First-principles data

Formula & Space group & Functional & Result \\
\hline
MoRu$_2$V$_8$ & C2/m, monoclinic & r2SCAN & vanadium 3d density of states at the Fermi energy per eV per vanadium atom 0.60; molybdenum 4d density of states at the Fermi energy per eV per molybdenum atom 0.22; ruthenium 4d density of states at the Fermi energy per eV per ruthenium atom 0.18 \\
Fe$_3$Rh$_2$ & I4/mmm, tetragonal & r2SCAN & unscreened plasma frequency 5.67 eV; √⟨v_F²⟩ 4.70 ×10⁵ m/s; ρ$_0$ × λ 10.8 ×10⁻¹⁶ Ω m²; ħω_p,min 5.48 eV; max. plasma freq. 6.05 eV; resistivity–mean free path product along the best axis 10.8 ×10⁻¹⁶ Ω m² \\